Calculated properties

| compound | symmetry | functional | mean surface energy of the equilibrium shape [J/m²] | flatness of the equilibrium shape | elongation of the equilibrium shape | formation energy of a 5 nm particle [eV per atom] |
|---|---|---|---|---|---|---|
| Li4AgH3 | R-3m | vdW-DF3-opt2 | 0.55 | 1 | 1.22 | -0.334 |